## Ca-Sc-Ag compound Ca$_2$ScAg$_3$ in P4/mmm, #123, point defect V$_{Ca}^{0}$, 24-atom supercell, referenced to the pure elements
r²SCAN results
E$_{form}$: 1.75 eV

## AlB2-type vanadium diboride, point defect Co$_{V}$, with 25% cobalt
LDA results
DOS near E$_F$ (about ±0.4 eV): 0.479 states/eV per atom

## Hg3STe2 in Imm2, (100) surface, 11.2 Å film
r²SCAN+D4 results
ionization potential: 5.25 eV

## Bi2SbTe4 in Imma
MACE-MPA-0 (machine-learned potential) results
E$_f$: -0.19 eV atom⁻¹

## CSi$_{10}$Sn in Pm, #6, point defect V$_{C}^{0}$, 48-atom supercell
SCAN+rVV10 results
remark: doubtful
net magnetic moment of the simulation cell (spin only): 0.250 μ_B
maximum spin magnetic moment on a single atom: 0.035 μ_B

## lanthanum bismuth telluride (La$_3$Bi$_2$Te) in P$\bar{3}$m1, #164
PBEsol results
elastic modulus C$_{33}$: 75.47 GPa
elastic modulus C$_{44}$: 48.28 GPa
Poisson's ratio ν$_H$ in the Hill approximation: 0.277
longitudinal sound velocity v$_l$ (polycrystalline): 3.493 km s⁻¹
transverse wave speed c$_T$ in a polycrystalline solid: 1.940 km s⁻¹
elastic Debye temperature θ$_D$: 197.8 K

## yttrium gallium iodide (YGaI$_4$) in C2/m, #12, freestanding sheet, 3-layer-thick film
r²SCAN results
orientationally averaged effective hole mass (harmonic average): 0.496 m₀

## Ti2PtCuAl2 in P-6m2
r²SCAN results
DOS near E$_F$ (about ±0.2 eV): 0.804 states/eV per atom

## Sr-Zn-Sn compound Sr$_2$Zn$_5$Sn$_3$ in P4mm, #99, point defect V$_{Sn}^{0}$ (site 2 of 3), 30-atom supercell
HSEsol results
DOS near E$_F$ (about ±0.4 eV): 0.277 states/eV per atom

## Ba-Pd-Sn compound BaPdSn$_3$ in I4mm, #107, point defect V$_{Sn}^{0}$ (8-fold site), 25-atom supercell, referenced to the pure elements
HSE06 results
remark: doubtful: it includes the strain energy of another functional's geometry
E$_{form}$: 1.50 eV

## Pb$_8$S$_3$SeTe$_4$ in R$\bar{3}$m, #166, point defect V$_{Te}^{0}$ (site 1 of 2), 32-atom supercell
r²SCAN results
average outward breathing displacement of the defect's nearest neighbours: -0.152 angstrom
displacement d$_{max}$ of the most displaced host atom: 0.152 angstrom

## LaPd4Zn in Cmmm, neutral Pd vacancy (8-fold site), 36-atom cell
r²SCAN results
average outward breathing displacement of the defect's nearest neighbours: -0.060 angstrom
displacement d$_{max}$ of the most displaced host atom: 0.098 angstrom

## lanthanum nickel antimonide (La$_4$Ni$_3$Sb$_8$) in P$\bar{4}$m2, #115, point defect V$_{La}^{0}$ (13-fold site), 30-atom supercell, referenced to the pure elements
HSE06 results
remark: doubtful: it includes the strain energy of another functional's geometry
E$_{form}$: 4.69 eV

## Y-Ir-Pd compound Y$_3$Ir$_2$Pd in Cmmm, #65, point defect Co$_{Ir}$, with 25% cobalt
r²SCAN results
remark: doubtful
net magnetic moment of the simulation cell (spin only): 1.448 μ_B
maximum spin magnetic moment on a single atom: 1.638 μ_B

## manganese phosphide (Mn$_7$P$_4$) in P$\bar{6}$m2, #187
OFR2 results
DOS near E$_F$ (about ±0.4 eV): 0.685 states/eV per atom
electron spin polarization in an energy window around E$_F$: -20.80 %
maximum spin magnetic moment on a single atom: 3.674 μ_B

## ordered In$_{0.5}$Ga$_{0.5}$As (100) surface in P$\bar{4}$m2, #115, 6.2 Å thick
AM05 results
remark: doubtful: it includes the strain energy of another functional's geometry
specific surface energy: 0.59 J/m^2

## C$_6$MoSi$_4$W in P3m1, #156, point defect Bi$_{Si}$ (site 1 of 4), substitution level 1/16
BEEF-vdW results
DOS near E$_F$ (about ±0.4 eV): 0.342 states/eV per atom

## alpha-tantalum (001) surface, 8.2 Å thick
SCAN+rVV10 results
DOS near E$_F$ (about ±0.2 eV): 0.777 states/eV per atom

## hafnium zirconium titanium telluride (Hf$_2$ZrTiTe$_8$), point defect V$_{Hf}^{0}$ in a sheet, 36-atom supercell
AM05 results
work function: 5.23 eV

## Nb2AlC MAX phase in P63/mmc, Sn substituting for Al, 25% Sn
MS-PBEl results
DOS near E$_F$ (about ±0.4 eV): 0.406 states/eV per atom

## Hf5TiN6 in P-6m2, neutral Ti vacancy, 48-atom cell
r²SCAN+SOC results
DOS near E$_F$ (about ±0.4 eV): 0.250 states/eV per atom

## strontium indium oxide (Sr$_7$In$_3$O$_2$) in P2/m, #10, point defect V$_{In}^{0}$ (next to 12 Sr), 24-atom supercell, referenced to the pure elements
MS0 results
remark: doubtful: it includes the strain energy of another functional's geometry
E$_{form}$: 2.54 eV

## Br$_4$CoCr$_3$Te$_4$ in P1, #1
HSE06 results
net magnetization: 0.75 Bohr magnetons per atom

## hafnium titanium vanadium nitride (Hf$_2$TiVN$_4$) in R$\bar{3}$m, #166
r²SCAN results
lowest ω$_{opt}$(Γ) (< 0 if imaginary): 88.79 cm^-1

## GaGe2Sb in I-42d
LDA results
E$_f$: 0.03 eV atom⁻¹

## As$_3$Ga$_2$In$_3$Sb$_2$ (010) surface in Imm2, #44, 8.7 Å thick
LDA results
remark: doubtful: it includes the strain energy of another functional's geometry
specific surface energy: 0.59 J/m^2

## Nb-W-Mo compound NbW$_4$Mo in P3m1, #156, point defect V$_{W}^{0}$ (next to 8 W), 36-atom supercell
HSE06 results
DOS near E$_F$ (about ±0.4 eV): 0.402 states/eV per atom

## cadmium cyanamide (110) surface in I$\bar{4}$2d, #122, 10.3 Å thick
PBEsol results
average nearest-neighbor distance: 1.452 angstrom
slab thickness between the outermost nuclei: 8.544 angstrom
shortest interatomic distance: 1.204 angstrom

## HfPtSe$_2$Te$_2$ in P$\bar{3}$m1, #164, point defect Se$_{Te}^{0}$, 24-atom supercell
rVV10 results
DOS near E$_F$ (about ±0.4 eV): 0.218 states/eV per atom

## Ba2H3I in P-3m1, (11-20) surface, 8.9 Å film
r²SCAN results
ionization potential: 4.06 eV

## SnSi5 in Cmc21, In substituting for Si (site 2 of 5), 1 in 30
r²SCAN+SOC results
DOS near E$_F$ (about ±0.4 eV): 0.092 states/eV per atom

## hafnium disilicide in C2/c, #15, point defect Ca$_{Hf}$, substitution level 1/10
MACE-MPA-0 (machine-learned potential) results
substitution energy E$_{sub}$: 2.07 eV